DFT results

With mBJ, we obtain for ZnGeO3 in C2/c (+2.4% uniaxial strain along [001]) a calculated band gap of 4.12 eV.
Calculations on ordered AlP0.5As0.5 in R3m (-1% biaxial strain in the (0001) plane) with GFN1-xTB (tight binding) yield a volume of 21.2 Å³/atom.